Simulation summary

Crystal & Case & Theory & Binding energy (positive if they attract) (Ca_Hf(-2) + H_i(+1) → Ca_Hf–H_i(-1)) [eV] & Binding energy (positive if they attract) (Ca_Hf(-2) + H_i(-1) → Ca_Hf–H_i(-3)) [eV] \\
\hline
baddeleyite-type HfO$_{2}$ & calcium substitutional on hafnium paired with interstitial hydrogen & DFT-r2SCAN & 0.86 & -0.18 \\